Calculated properties

- RhRu (P4/mmm, No. 123): DFT-r2SCAN (remark: doubtful) mixing energy relative to Ru and Rh in the Fm-3m structure -2.815 meV per atom